First-principles data

When ErLiMgN₄W (Pc) is calculated with r2SCAN meta-GGA, the density is 6.81 g/cm³ and the energy above competing phases is 19 meV/atom.
We ran r2SCAN meta-GGA on Cr₂LiTe₄ (C2/m) and found that its density is 5.79 g/cm³, its energy above competing phases is 3 meV/atom, its cohesive energy is 3.11 eV/atom and its states at Fermi level is 0.31 per eV per atom.